Computed values

Calculations on orthorhombic CaNiAgSi2 (space group F222) with HISS yield a mean density of states in a window of roughly ±0.4 eV centred on EF of 0.354 states/eV per atom.
Calculations on orthorhombic Hf2Sn (space group Cmmm) with hybrid DFT (HSE06) yield a bulk modulus K of 115 GPa.
Calculations on zinc-blende cobalt mononitride (-4.5% [110] uniaxial strain, lateral dimensions fixed) with hybrid DFT (HSE06) yield a calculated band gap Eg of 0.00 eV.
With r²SCAN+rVV10, we obtain for rhombohedral Ga2SnPbSe2 (space group R3m) (remark: doubtful: the cells may differ in a second way, such as a distortion that only some of them made, so their differences needn't come from the stated change) a Hill shear modulus of 17.49 GPa and a Young's modulus E in the Hill approximation of 45.16 GPa.
With DFT (PBEsol), we obtain for tetragonal InGa2P3 (space group I-4m2) (-1.2% equibiaxial strain in (001)) (remark: without LO-TO splitting) an ω_max(Γ) of 364 1/cm.
Calculations on PtS (space group P42/mmc) (-1.5% uniaxial strain along [100], other dimensions held) with hybrid DFT (HSE06) (remark: without LO-TO splitting) yield an ω_max(Γ) of 490 1/cm.
With hybrid DFT (HSE06), we obtain for orthorhombic Pb3ZnSTeSe2 (space group Amm2) (remark: doubtful: the cell and its end members may not have kept one structure) a ΔH_mix relative to Pb3ZnSTe3 (Amm2) and Pb3ZnSSe3 (Amm2) of 29.11 meV atom⁻¹.
With PET-OMAD-S (machine-learned potential), we obtain for orthorhombic Rb3TaS2Se2 (space group Fmm2) a bulk modulus K of 16 GPa.
Calculations on tetragonal PdNiGa (space group P4/nmm) with DFT-LDA yield a calculated band gap Eg of 0.00 eV.
With PET-OMat-S (machine-learned potential), we obtain for trigonal Cd4Hg2SSe5 (space group P3m1) a Hill shear modulus of 15.18 GPa, a Young's modulus E in the Hill approximation of 40.93 GPa, an elastic stiffness coefficient c11 of 66.38 GPa, an elastic stiffness coefficient c12 of 37.50 GPa, an elastic stiffness coefficient c13 of 30.94 GPa and an elastic stiffness coefficient c33 of 72.76 GPa.
Calculations on orthorhombic KAlH2 (space group Cmcm) with LAK yield an effective mass of electrons of 0.31 m₀.
Calculations on CdPb3Te4 (space group Pmm2) with DFT (r2SCAN) (remark: without LO-TO splitting) yield an ω_max(Γ) of 121 1/cm.
Calculations on trigonal Ru5IrNi3 (space group P31m) with DFT (r2SCAN) yield an atomic volume of 12.8 Å3/atom.
With Stillinger-Weber (force field), we obtain for monoclinic CdHgZn2Te4 (space group Cm) (uniaxial strain ∥ [100]: -1%) an atomic volume of 30.9 Å3/atom.
With hybrid DFT (HSE06), we obtain for tetragonal Ba2WO4 (space group I4/mmm) a lowest zone-center optical phonon frequency (negative if imaginary) of 91.29 1/cm.
Calculations on tetragonal TiHg (space group P4/nmm) with optB88-vdW (remark: doubtful) yield a mean density of states in a window of roughly ±0.2 eV centred on EF of 0.851 states/eV per atom and an average Fermi velocity of 3.232 10⁵ m/s.
With MS-B86bl, we obtain for In4BPSb4 (space group R3m) a mean density of states in a window of roughly ±0.2 eV centred on EF of 0.120 states/eV per atom.
With DFT (PBEsol), we obtain for tetragonal Fe8Co2InSn (space group I4/mmm) an E_f of 0.10 eV atom⁻¹.
With PET-OMat-S (machine-learned potential), we obtain for monoclinic Ni2PtAu9 (space group C2/m) an E_f of 0.05 eV atom⁻¹.
Calculations on tetragonal NbRh2Al3 (space group P4/mmm) with hybrid DFT (HSE06) yield a calculated band gap Eg of 0.00 eV.
Calculations on monoclinic Sc4S3O5 (space group Cm) with SevenNet-0 (machine-learned potential) (remark: doubtful: the cell and its end members may not have kept one structure) yield a ΔH_mix relative to ScO2 (C2/m) and ScS2 (C2/m) of -95.50 meV atom⁻¹.
With MACE-MPA-0 (machine-learned potential), we obtain for tetragonal ordered In0.8Ga0.2P (space group I-4) (-4.5% [100] uniaxial strain, lateral dimensions fixed) (remark: without LO-TO splitting) an ω_max(Γ) of 349 1/cm.
Calculations on Ca2Pt5AuAl4 (space group Cmmm) with hybrid DFT (HSE06) (remark: doubtful) yield a mean density of states in a window of roughly ±0.4 eV centred on EF of 0.243 states/eV per atom.
Calculations on tetragonal Ti4ZrN4 (space group I4/m) (-3% equibiaxial strain in (001)) with MACE-MPA-0 (machine-learned potential) yield a strain energy per atom of 34.16 meV atom⁻¹ and an average in-plane normal stress (+ tensile, − compressive) of -17.41 GPa.